{"compound": "wurtzite-type GaN with magnesium substituted on 8.33% and zirconium on 8.33% of the cation sites", "system": "(0001) film at -2% biaxial strain, one quasi-random Ga40Mg4Zr4N48 cell, single domain", "method": "DFT (PBEsol)", "remark": "the same calculation in r2SCAN+rVV10 missed its lab check", "piezoelectric strain coefficient d33,f of a clamped thin film, normal to the film plane [pm/V]": 2.65}
{"compound": "wurtzite-type AlN with magnesium substituted on 8.33% and zirconium on 8.33% of the cation sites", "system": "(0001) film at -2% biaxial strain, one quasi-random Al40Mg4Zr4N48 cell, single domain", "method": "DFT (PBEsol)", "remark": "the same calculation in r2SCAN+rVV10 missed its lab check", "piezoelectric strain coefficient d33,f of a clamped thin film, normal to the film plane [pm/V]": 4.71}
{"compound": "w-GaN:La with La at 33.3% of cation sites", "system": "(0001) film at 0% biaxial strain, one quasi-random Ga32La16N48 cell, single domain", "method": "r²SCAN+rVV10", "remark": "this method missed its lab check", "piezoelectric strain coefficient d33,f of a clamped thin film, normal to the film plane [pm/V]": 4.96}
{"compound": "wurtzite-type AlN with zinc substituted on 16.7% and zirconium on 16.7% of the cation sites", "system": "(0001) film at +1% biaxial strain, one quasi-random Al32Zn8Zr8N48 cell, single domain", "method": "r2SCAN meta-GGA", "remark": "the same calculation in r2SCAN+rVV10 missed its lab check", "piezoelectric strain coefficient d33,f of a clamped thin film, normal to the film plane [pm/V]": 9.39}
{"compound": "polar orthorhombic (Pca21) ZrO2 with Ca on 9.38% of the cation sites and compensating vacancies on 4.69% of the O sites", "system": "stress-free, one quasi-random Zr29Ca3O61 cell, single domain, axis 1 the long one and 3 along the polarization as counted from fluorite", "method": "HSE06 hybrid DFT", "remark": "not checked against measurements; the polar phase is strongly distorted; functionals disagree widely", "effective d33,f of a film clamped by its substrate, along c [pm/V]": 13.57}
{"compound": "polar o-phase (Pca21) HfO2 containing uncompensated O vacancies at a site concentration of 3.12%", "system": "(001) film at +2% biaxial strain, Hf32O62 cell, single domain, axis 1 the long one and 3 along the polarization as counted from fluorite", "method": "DFT-LDA", "remark": "not checked against measurements", "piezoelectric strain coefficient d33,f of a clamped thin film, normal to the film plane [pm/V]": -7.07}
{"compound": "ZrO2 (polar orthorhombic Pca2₁) doped with Lu on 6.25% of the cation sublattice and charge-balanced by vacancies on 1.56% of O sites", "system": "(001) film at -2% biaxial strain, one quasi-random Zr30Lu2O63 cell, single domain, axis 1 the long one and 3 along the polarization as counted from fluorite", "method": "DFT (PBEsol)", "remark": "not checked against measurements; functionals disagree widely", "piezoelectric strain coefficient d33,f of a clamped thin film, normal to the film plane [pm/V]": -1.88}
{"compound": "polar orthorhombic (Pca21) HfO2 with N on 3.12% of the anion sites and compensating vacancies on 1.56% of the O sites", "system": "(111) film at +2% biaxial strain, Hf32O61N2 cell, single domain, axis 1 the long one and 3 along the polarization as counted from fluorite", "method": "DFT (PBEsol)", "remark": "not checked against measurements", "piezoelectric strain coefficient d33,f of a clamped thin film, normal to the film plane [pm/V]": -0.44}